Calculated properties

## substitution step from [Pt(OH)4(H2O)2] + C3H4N2 to [Pt(C3H4N2)(OH)4(H2O)] + H2O in water, ligand, in any protonation state: pyrazole
LC-ωPBE-D3(BJ)/SMD//B3LYP-D4 with no outer waters results
remark: not checked against measurements, and ωB97M-V/SMD's mean absolute error on binding constants is 9.3 log units
log10 of the equilibrium constant at 25 °C: 11.1